Simulation summary

Iron impurity atoms dissolved in TiSi2 (titanium disilicide) (space group #63) (rich limits set by the pure elements or spontaneous vacancies, ignoring other compounds) was studied in RPBE on r²SCAN geometries (remark: the same calculation in r2SCAN missed its lab check; this route is in doubt), where its equilibrium activation energy of diffusion by Ti vacancies, from its most stable site (Ti-rich) equals 8.38 eV and its equilibrium activation energy of diffusion by Ti vacancies, from its most stable site (Si-rich) equals 5.39 eV.